Task: estimate the GGA-PBE result for Pt3In3Sn2 (space group Pmm2, no. 25) (-1% biaxial strain in the (100) plane) (remark: doubtful: the k-mesh, or the interpolation on it, may be too coarse).
Answer: lattice constant a 3.063 Å, lattice constant b 8.538 Å, lattice constant c 7.018 Å, density 10.56 g/cm³, mean distance to the nearest neighbour 2.791 Å and shortest distance from In to its first shell of neighbours 2.761 Å

Q: What does revPBE give for Mn2CoCuSb2 (space group P-4m2, no. 115) (+1.5% biaxial strain in the (100) plane)?
A: The density of states within about 0.2 eV of the Fermi level is 0.282 states/eV per atom, the spin polarisation near the Fermi level is 93.86 % and the largest spin moment on one atom is 3.705 μB.